First-principles data

Task: estimate the r2SCAN result for silver-site magnesium in Pd5AgSi (P4/mmm) (1 out of 4).
Answer: D(E) averaged from about 0.4 eV below to about 0.4 eV above EF 0.466 states/eV per atom

Task: estimate the HSE06 result for a (010) slab of ordered Sn0.5Ge0.25Si0.25 (Pm) (film thickness: 14.8 Å, termination: H).
Answer: conduction band minimum below the vacuum level 3.55 eV

Task: estimate the revPBE0 result for Pb4SSeTe2 (Pm).
Answer: computed width of the largest electronic gap close to EF 1.314 eV and computed gap between the highest occupied and lowest unoccupied levels 1.314 eV

Q: What does PBEsol give for a neutral vanadium antisite on the nickel site in V2NiCu (P4/mmm) (supercell size: 36 atoms)?
A: The D(E) averaged from about 0.4 eV below to about 0.4 eV above EF is 1.083 states/eV per atom.

Task: estimate the HSE06 result for a (100) slab of Y3Ge2 (P4/mbm) (film thickness 3.8 Å) (remark: doubtful: it includes the strain energy of another functional's geometry).
Answer: surface formation energy 1.44 J/m²

Q: What does PBEsol give for MoRh2Zn (P4/mmm)?
A: The bulk modulus B is 238 GPa.

Task: estimate the r2SCAN result for BaBiSbB2O7 (R3).
Answer: ΔEf -2.25 eV atom⁻¹

Q: What does PBEsol give for RhCu5Al6 (Cmmm)?
A: The D(E) averaged from about 0.4 eV below to about 0.4 eV above EF is 0.192 states/eV per atom.